{"compound": "Cu diffusion in bulk fcc Au", "method": "r2SCAN", "remark": "this method missed its lab check", "Em(Cu_Au–V_Au) [eV]": 0.52}